[PBEsol ΔSCF on r2SCAN+rVV10 geometries] Ru(0001) with 1 ML of H in fcc sites, surface Ru atom (bonded to 9 Ru, and to F of the adsorbate; level with the adsorbate-free surface's top heavy atom) beside adsorbed atomic F, coverage 0.99 per nm² (remark: its lab check passed, but had no case like this; at best metastable, as a reacted form is lower): Ru 3d5/2 core-level binding energy relative to EF (calibrated against one experimental peak) = 280.26 eV, ΔBE(Ru 3d5/2) vs. the substrate peak = 0.27 eV
[RPBE ΔSCF on r2SCAN+rVV10 geometries] bare RuAl(110), surface Ru atom (bonded to 6 Al and 4 Ru, and to O and C of the adsorbate; 0.1 Å above the adsorbate-free surface's top heavy atom; one of 2 alike) beside reacted Mo(CO)6 (split into C5MoO5 (on Al and Ru) and CO (on Al and Ru)), coverage 1.00 per nm² (remark: its lab check passed, but had no case like this; its calibration, in a metal, may not carry over; other products may be lower): Ru 3d5/2 core-level binding energy relative to EF (calibrated against one experimental peak) = 278.92 eV
[PBEsol ΔSCF on r2SCAN+rVV10 geometries] (101) face of alpha-cristobalite SiO₂ carrying 4.9 hydroxyls per square nanometre as single silanols, Ru atom (in a molecule with no bond to the surface; bonded to 10 C) of intact adsorbed RuCp2, coverage 0.61 per nm² (remark: its lab check passed, but had no case like this; its calibration, in a metal, may not carry over; less sure for a transition metal in a compound): ruthenium 3d5/2 ionisation energy referred to the adsorbate-free surface's vacuum level after calibration against a single measured line = 285.87 eV
[RPBE ΔSCF on r2SCAN+rVV10 geometries] 0.5 ML O(3-fold hollow)/Mo(110)-(2×1), Ru atom (in O4Ru; bonded to 4 O, and to 2 Mo of the surface) of reacted RuO4 (split into O3Ru (on Mo) and O (on Mo)), coverage 0.89 per nm² (remark: its lab check passed, but had no case like this; its calibration, in a metal, may not carry over; other products may be lower; less sure for a transition metal in a compound): Ru 3d5/2 core-level binding energy relative to EF (calibrated against one experimental peak) = 280.85 eV